DFT results

BaPbSe2 (I41/amd), carriers: both by HSE → minimum vertical separation between the two lowest conduction bands near the CBM (HSE06) 0.00 eV, smallest HSE06 direct gap between the first and second conduction bands near the band edge (up to 5 eV) 0.00 eV, m$_h$* in the lightest direction (HSE06) 0.34 mₑ, HSE06-calculated hole mass m$_h$ along the highest-mass direction 1.36 mₑ, m*$_{DOS}$,h (HSE06) 1.46 mₑ, assured hole DOS mass m$_{dh}$ calculated with the HSE06 hybrid functional 1.44 mₑ
tetragonal RaFe$_2$As$_2$ (I4/mmm) by r²SCAN → theoretical density 7.20 g cm⁻³, E$_{hull}$ (compound itself excluded from the hull) -79 meV atom⁻¹, cohesive energy of the solid 3.93 eV atom⁻¹, D(E$_F$) 0.05 per eV per atom
orthorhombic ZnAl$_2$GeSb$_4$ (P222$_1$) by r²SCAN+rVV10 → formation energy -0.12 eV atom⁻¹
orthorhombic ZrSn$_3$O$_8$ (Immm), temperature: 300 by Boltzmann equation in PET-MAD, on a structure that the potential relaxed and DFT didn't → off-diagonal share of the lattice thermal conductivity at 300 K in an MLIP-based BTE calculation 2.00 %, Γ$_{4ph}$/Γ$_{total}$ of heat-carrying modes (300 K, BTE, ML potential) 4.0 %, κ-weighted median phonon MFP (MLIP, BTE, 300 K) 61.3 nm, MLIP lattice thermal conductivity in the a direction at 300 K from the phonon BTE 24.01 W/(m·K), κ$_L$ along b at 300 K (BTE, MLIP) 24.25 W/(m·K), κ$_{ph}$ ∥ c (300 K, BTE, ML potential) 36.90 W/(m·K)
Bi2Ti2O7 (Fd-3m) by r²SCAN → theoretical density 7.56 g cm⁻³, E$_{hull}$ (compound itself excluded from the hull) 56 meV atom⁻¹, cohesive energy of the solid 5.45 eV atom⁻¹
Hf3Ti7O20 (P2/c) by HSE → calculated direct band gap 4.44 eV, calculated band gap with SOC 4.42 eV, theoretical density 6.23 g cm⁻³, E$_{hull}$ (compound itself excluded from the hull) 28 meV atom⁻¹
V2WO6 (P-31m) by r²SCAN+U → calculated E$_P$ at the smallest direct gap 0.08 eV, calculated optical absorption edge minus bandgap 0.31 eV, Δn(589 nm) 0.638, real part of the complex refractive index at 589 nm 2.65
trigonal Be$_3$AlTi$_4$N$_7$ (P3m1) by GGA-PBEsol → incompressibility 254 GPa
cubic CdIn (Pm$\bar{3}$m) by GGA-PBEsol → magnetic moment 0.00 μ_B/atom
rhombohedral Ba$_4$In$_2$Se$_5$ (R$\bar{3}$m) by a learned potential, on a structure that the potential relaxed and DFT didn't → volume after relaxation with a machine-learning interatomic potential instead of DFT 33.45 Å^3/atom, E$_f$ (MLIP energy and geometry, not DFT-relaxed) -1.817 eV atom⁻¹, ΔE$_{MLIP}$ vs. competing phases (MLIP-relaxed, not DFT-relaxed) 48 meV atom⁻¹
hexagonal K$_3$MgTiBr$_9$ (P6$_3$) by r²SCAN → formation energy -1.72 eV atom⁻¹
tetragonal Zr$_2$C (dizirconium carbide) (P4$_2$/mnm) by r²SCAN, with independent particles → thin-film extinction coefficient (k) at λ = 365 nm 1.76, optical constant n of the film at a wavelength of 365 nm 2.85
LiGe2Br5 (Cm), (010) surface by r²SCAN+rVV10 → γ$_{surf}$ 0.24 J/m^2
cubic KGa$_2$F$_6$ (F$\bar{4}$3m) by r²SCAN → root mean square Fermi velocity 5.33 10⁵ m/s, plasma frequency along the a axis 2.88 eV, ω$_p$,b 2.88 eV, ω$_p$,c 2.88 eV
tetragonal Ag$_3$AsS$_4$ (silver thioarsenate) (I$\bar{4}$2m) by HSE → calculated direct band gap 1.63 eV, theoretical density 4.73 g cm⁻³, E$_{hull}$ (compound itself excluded from the hull) 11 meV atom⁻¹
3R-copper scandium oxide by r²SCAN+rVV10 → theoretical density 4.63 g cm⁻³, E$_{hull}$ (compound itself excluded from the hull) 25 meV atom⁻¹, cohesive energy of the solid 6.13 eV atom⁻¹